Simulation summary

r2SCAN predicts that monoclinic Sc₄SiTe₃(010) surface (P2/c) has a workfunction of 3.49 eV.

r2SCAN predicts that triclinic Ba₄N₄Zr (P-1) has a theoretical band gap of 1.25 eV.

r2SCAN predicts that monoclinic Al₄MgNa₆O₃₆Si₁₃ (C2) has a density ρ of 3.33 g/cc, a ΔE vs. competing phases of 10 meV per atom and a cohesive energy (E_coh) of 6.06 eV atom⁻¹.

HSE06 gives monoclinic Ag₂GeHgS₂Te₂ (C2) a theoretical band gap of 1.11 eV.

band alignment in G0W0 (on r2SCAN's bands) gives a (01-12) slab of rhombohedral LiAsF₆ (lithium hexafluoroarsenate) (R-3) a G₀W₀ ionisation potential (IP) of 13.99 eV and an E_vac − E_CBM (G0W0, most stable face) of 2.53 eV.

r2SCAN gives SnIrSe (Pbca) a density ρ of 10.67 g/cc and a cohesive energy (E_coh) of 4.67 eV atom⁻¹.

r2SCAN predicts that a neutral Ta vacancy in ScTi2TaRu4 (P4/mmm) has a change in total supercell magnetisation on introducing a vacancy of 0.00 μ_B.

r2SCAN predicts that orthorhombic Co₂InY₆(100) surface (Immm) has a workfunction of 2.95 eV.

r2SCAN gives orthorhombic AgLa₃Sn₃ (Cmcm) a density ρ of 6.95 g/cc, a ΔE vs. competing phases of 103 meV per atom, a cohesive energy (E_coh) of 4.21 eV atom⁻¹ and a N(E_F) of 0.70 per eV per atom.

r2SCAN predicts that orthorhombic AlDyNi₄ (Cmmm) has a cell volume per atom of 13.7 Å3/atom.

HSE06 predicts that monoclinic Li₆Nb₂O₇ (C2/c) has a theoretical minimum vertical gap between the valence and conduction bands of 1.64 eV, a theoretical band gap in the presence of spin-orbit coupling of 1.22 eV, a density ρ of 3.94 g/cc and a ΔE vs. competing phases of 45 meV per atom.

r2SCAN predicts that hexagonal Ge₈N₁₆OSc₂₄ (P-6m2) (no spin) has a density ρ of 4.67 g/cc, a cohesive energy (E_coh) of 5.94 eV atom⁻¹ and a N(E_F) of 0.191 per eV per atom.